Computed values

columbite-type magnesium metavanadate (Pbcn), Cl on the O site (Cl_{O}), crystallographic site 8d, x/a = 0.1, y/b = 0.4, z/c = 0.05 by r²SCAN with HSE06 band edges (remark: further charges may be stable) → zero-phonon transition energy for hole capture by the q = 0 defect 2.63 eV, Franck–Condon relaxation energy on hole trapping by the 0 charge state 0.74 eV, ⟨ħω⟩ (h⁺ capture, initial q = 0) 80 meV, lower limit of the Huang-Rhys parameter for hole capture at q = 0 9.3, classical energy barrier for hole capture by multiphonon emission at charge 0 1.20 eV, luminescence peak if a centre of charge 0 captures a hole radiatively 1.89 eV
intermetallic Mg8Pd (I4/mmm), (110) face, outermost layer 2 Mg, subsurface Mg by r2SCAN → surface relaxation Δz of the outer Mg atoms (relative to the slab center, outward positive) 0.20 Å
Cd2Zn2TeSe3 (C2), (101) surface, ending in ZnSe over Cd2TeSe, from the bulk band edges by r²SCAN+rVV10 → electron affinity (EA) 4.5 eV
ZWP (Pbcn), O vacancy (V_{O}), crystallographic site 8d, x/a = 0.03, y/b = 0.17, z/c = 0.42 by DD-RSH-CAM (remark: further charges may be stable) → (+2/0) defect level above the top of the valence band 4.92 eV, (+2/0) defect level below the bottom of the conduction band 2.66 eV
hafnium titanate (P-1), (-111) face, outermost layer O, subsurface O and O, from the bulk band edges by HSE06 → electron affinity (EA) 3.6 eV
chromium niobium fluoride (CrNbF6) (I4/mmm) by r²SCAN+U → E above hull 41 meV/atom, ρ_calc 3.12 g/cm^3
lithium vanadium chloride (LiV3Cl8) (R-3m) by r²SCAN+U+rVV10 → E_exfol 12.8 meV/Å², layer exfoliation energy (ΔE_exf) 48 meV/atom, work function of the layer 6.03 eV, M_tot (monolayer) 8 μB per formula unit
Mg3Te2Se (Cc), (010) face, outermost layer Mg, subsurface Te, from the bulk band edges by HSE06 → ionisation energy 6.4 eV
Ca4GeP4 (P4_2/nmc), O on the P site (O_{P}), under the most favorable growth conditions for the defect by r²SCAN with HSE06 band edges → charge-state +1 formation energy (EF at the VB maximum) 1.07 eV, charge-state 0 formation energy (EF at the VB maximum) 1.65 eV, charge-state -1 formation energy (EF at the VB maximum) 2.36 eV
intermetallic La6NiGa2 (P-62m), (11-20) face, outermost layer 2 La, subsurface NiGa2 by r2SCAN → work function Φ 2.7 eV
Ba3ZnPtO6 (R-3c), Ba vacancy by r²SCAN with HSE06 band edges (remark: further charges may be stable) → spectral width of the emission at T = 300 K (e⁻ capture, initial q = -1) 0.53 eV
LaGaTe2 (P21/m), interstitial H by DD-RSH-CAM (remark: further charges may be stable) → (+1/−1) defect level above the top of the valence band 0.99 eV, (+1/−1) defect level below the bottom of the conduction band 0.38 eV